Calculated properties

compound	symmetry	system	theory	result
InBeF5	#62	-	r2SCAN+rVV10	effective mass of electrons 0.65 m_e
Au2CuCsS2	#12	-	r2SCAN+rVV10	V/N 22.8 Å3/atom
Ir3Ge7	Im-3m	(321) surface	r2SCAN meta-GGA	WF 4.63 eV
Bi2PbO6	#162	-	r2SCAN+rVV10	formation enthalpy -1.04 eV atom⁻¹